Simulation summary

When InAlSb2 [P3m1] (+3% biaxial strain in the (11-20) plane) is calculated with HSE12s, the calculated band gap Eg is 0.5 eV.

We ran DFT-HSE06 on LuSc3N4 [P-6m2] and found that its calculated band gap Eg is 1.5 eV.